We ran r²SCAN+rVV10 on Ba2GaNi (R3m, rhombohedral) and found that its net moment is 0.00 μB per atom. We ran r²SCAN+rVV10 on half-Heusler AuScSn and found that its net moment is 0.00 μB per atom. When AlGa2Y6 (Immm, orthorhombic) is calculated with r2SCAN meta-GGA, the net moment is 0.00 μB per atom. When Rb2Ce2S5 (Cmce) is calculated with r²SCAN+rVV10, the net moment is 0.00 μB per atom. We ran r2SCAN meta-GGA on Li7NbO6 (R3) and found that its net moment is 0.00 μB per atom. When Cu2KSe4V (Ama2, orthorhombic) is calculated with r²SCAN+rVV10, the net moment is 0.00 μB per atom. When Cu3Lu2RuSi4 (P-4m2, tetragonal) is calculated with r2SCAN meta-GGA, the net moment is 0.00 μB per atom. When MoO12Y6 (R-3, rhombohedral) is calculated with r²SCAN+rVV10, the net moment is 0.00 μB per atom.